Calculated properties

compound; case; method; remark; ¹¹⁵In quadrupole coupling C_Q (eQV_zz/h) [MHz]
amorphous InGaZnO4; "In atom (bonded to 5 O; 3.55 Å from the defect) at an O vacancy (charge 0; the missing O was bonded to 2 In and 1 Ga; nearest metals Ga at 1.7 Å, In at 1.9 Å, In at 2.7 Å, In at 3.5 Å and In at 3.6 Å)"; LAK on r²SCAN geometries; "such values missed their lab check, which had only other elements; a learned potential made the glass"; 132